DFT results

| crystal | space group | system | functional | remark | VBM depth below vacuum [eV] |
|---|---|---|---|---|---|
| CaMg2S3(010) | Immm | slab thickness = 10.8 Å | DFT-HSE06 | - | 5.82 |
| CaMgP2Se6 | R3 | nanosheet, 2 monolayers | vdW-DF-cx | - | 6.21 |
| LaCuS2(11-20) | P3m1 | slab thickness = 8.1 Å | DFT-r2SCAN | - | 4.06 |
| LuCuO3(100) | Pnma | slab thickness = 12.2 Å | HSE12s+SOC | - | 7.19 |
| ZnSnAsSb(010) | Cc | slab thickness = 12.9 Å | DFT (LDA) | - | 4.80 |
| HgSn3SbP(010) | P21/m | slab thickness = 4.0 Å | GAM | - | 4.22 |
| SrZnO2 | R-3m | (11-20) surface, 5.7 Å film | EV93 | - | 3.87 |
| gallium monoxide(010) | Immm | slab thickness = 7.9 Å | DFT-HSE06 | - | 5.88 |
| ordered SnS0.4Se1.6 | C2/m | nanosheet, layer number N = 1 | PBEsol+D3 | - | 6.12 |
| CsLiCdO2(010) | P-1 | slab thickness = 22.5 Å | BLYP+D3(BJ) | - | 3.27 |
| CsScS2(11-20) | R3m | slab thickness = 13.4 Å | DFT (LDA) | - | 3.94 |
| SnPS3 | R-3 | nanosheet, layer number N = 1 | DFT-r2SCAN | - | 5.94 |
| NaAlSe2(010) | C2/c | slab thickness = 8.8 Å | MS1 | - | 6.13 |
| YHOSe(010) | P21/m | slab thickness = 11.8 Å | DFT-PBEsol | - | 4.96 |
| Sn3Ge2S2Se8 | Cm | nanosheet, layer number N = 1 | r2SCAN+D3(BJ) | doubtful | 6.18 |
| SnSiGe2 | Imm2 | (010) surface, 13.6 Å film, hydrogen-capped | HSE12 | - | 4.55 |
| CsYCdBr6(11-20) | P312 | slab thickness = 14.3 Å | DFT-r2SCAN | - | 7.10 |
| Rb2NiSb2 | - | (100) film, about 7 Å thick (on the ordered crystal's own axes), with As for the outermost Sb | DFT (LDA) | - | 2.09 |
| RbAg3Se2(110) | C2/m | slab thickness = 8.3 Å | SCAN+rVV10 | - | 4.38 |
| Hg3Se2Te(010) | Cc | slab thickness = 20.0 Å | mBEEF | - | 5.41 |
| Sn2Ge3S2Se3(010) | Cm | slab thickness = 4.0 Å | TM | - | 4.93 |
| BaMgS2 | - | (001)-oriented slab, film thickness ~9 Å, plane indexed on the ordered lattice | TASK | - | 4.49 |
| Ca2VO4(010) | Pbam | slab thickness = 9.2 Å | DFT-PBEsol | - | 2.41 |
| Li2Ba2SbBi(11-20) | P-6m2 | slab thickness = 9.8 Å | TASK | - | 2.98 |